DFT results

caesium diuranate [C2/m], +1.5% isotropic strain within the (001) plane by r²SCAN+D3(BJ) -> volume 19.9 Å³ per atom
RbAgC2 [P42/mmc] by mBJ -> theoretical band gap 3.28 eV
Cd₂PbS₃ [P3̄m1] by DFT-HSE06 -> theoretical band gap 1.33 eV
Sr4TiCoO8 [Cmmm] by DFT-r2SCAN -> volume 13.1 Å³ per atom
C38-type manganese aluminum germanide, -0.75% isotropic strain within the (001) plane by DFT (LDA) -> density of states within about 0.2 eV of the Fermi level 0.566 states/eV per atom, spin polarisation near the Fermi level -17.27 %, largest spin moment on one atom 2.146 μB [observed: unstrained MnAlGe (Cu2Sb type, P4/nmm): ordered moment = 1.7 μB (for Mn, M(I) site)]
tetragonal RhTi, uniaxial strain ε = -3% along [001] by rSCAN -> theoretical band gap 0.00 eV [observed: unstrained RhTi (phase not stated): band gap = 0 eV (a metal, no gap)]
Cu6PbWS8 [F-43m] by DFT-HSE06 -> theoretical smallest direct gap 0.772 eV
Ga₈GeO₄Si₃ [C2], +3% isotropic strain within the (100) plane by DFT-r2SCAN -> lattice constant a 6.991 Å, lattice constant b 10.83 Å, lattice constant c 7.340 Å, density 4.656 g/cm³, mean distance to the nearest neighbour 2.160 Å, shortest distance from Ga to its first shell of neighbours 2.045 Å